DFT results

NiAs-type ScTe in P63/mmc, no. 194 by DFT-PBEsol -> magnetization M 0.00 μ_B/atom
As3Be2PSi2 in C2, no. 5 by DFT (r2SCAN) -> κ_L along the highest-κ direction at room temperature (r2SCAN, BTE) 93.19 W m⁻¹ K⁻¹
Se4SnZn2 in I-42m, no. 121 by r²SCAN, for one domain at 0 K -> magnitude of the longitudinal piezoelectric coefficient d_33 along c 0.0 pC/N
RuTb4Te in Pnma, no. 62 by DFT (r2SCAN) (remark: 4f moments left out) -> magnetization M 0.00 μ_B/atom
GeHoSi in Cmcm, no. 63 by DFT (r2SCAN) -> volume per atom 20.4 Å³/atom
Ca2Pt3Sn5 in Cmc21, no. 36 by DFT (r2SCAN) -> bulk modulus K 92 GPa
B2Co9Ge4 in I-42m, no. 121 by r²SCAN+DMFT at 600 K with a fixed double counting, paramagnetic, with an assumed rate for phonons (remark: with mostly assumed scattering) -> dc resistivity ρ at T = 600 K (DMFT) 96 μΩ·cm, S(600 K) from paramagnetic DMFT -20 μV K⁻¹
(001)-oriented Cu2HgSSiTe3 surface in Cm, no. 8 by r²SCAN+rVV10 (remark: may be polar) -> γ_surf 0.83 J m⁻²